Computed values

ωB97M-V/SMD//B3LYP-D4 predicts that the reaction Si(OH)<sub>3</sub>-OZr(OH)<sub>3</sub> + HF + H<sub>3</sub>O⁺ (aqueous Si–O cleavage, Zr silicate cluster model) (reactants plus 3 explicit H2O, preformed etchant complex conc. 1 M, associative mechanism) (remark: this method missed its lab check; the metal has fewer neighbors than in many solids, so may react far more easily than its film; the metal may hold too few waters; forms with a further bridge, which can be much lower, were left out) has a ΔG‡ at 25 °C (maximum rise in G from the reactants or any prior minimum) of 48.4 kJ mol⁻¹ and a log10 of the per-bond transition state theory rate in s⁻¹ at 25 °C with 1 M preformed etchant complex of 4.3.
HSE06 (partly with r2SCAN force constants) + T-matrix and Boltzmann transport predicts that a substitutional W atom (W<sub>Si</sub>) in silicon-I (neutral charge state, spin magnetic moment 2 μ<sub>B</sub>) (remark: the same calculation in r2SCAN missed its lab check; leaves out scattering by the defect's spin or reorientation; rough, as it's largely extrapolated to long waves; from a small supercell, whose images affect the defect strongly) has a phonon heat conductivity for 1 × 10²¹ defects per cubic centimeter at 300 K of 16.7 W/mK.
scalar-relativistic r2SCAN gives a pair of neutral Tc and Hg atoms in vacuum (positive sign corresponds to δ+ on Hg, lowest electronic state obtained) a dipole moment function μ(R) at R = 2.6 Å of -0.17 D.
ωB97X-D3(BJ) gives gaseous ZrOF2⁻ (doublet, anion of: difluorooxozirconium) a harmonic vibrational wavenumber (mode 1 of 6, in increasing order) of 128 cm^-1, a harmonic vibrational wavenumber (mode 2 of 6, in increasing order) of 178 cm^-1, a harmonic vibrational wavenumber (mode 3 of 6, in increasing order) of 222 cm^-1, a harmonic vibrational wavenumber (mode 4 of 6, in increasing order) of 543 cm^-1, a harmonic vibrational wavenumber (mode 5 of 6, in increasing order) of 561 cm^-1 and a harmonic vibrational wavenumber (mode 6 of 6, in increasing order) of 907 cm^-1.